Calculated properties

Q: What does r²SCAN+rVV10 give for a freestanding 2H-phase WS₂ monolayer with one W atom replaced by Mo under 4% in-plane biaxial tension (remark: not checked against measurements)?
A: The neutral formation energy with elemental references body-centred cubic molybdenum and tungsten is -0.28 eV.

Q: What does r²SCAN+rVV10 give for an adatom of Ga on free-standing monolayer 2H-WSe2 (remark: not checked against measurements)?
A: The neutral-state formation energy with the Ga chemical potential set to elemental solid Ga is 2.09 eV.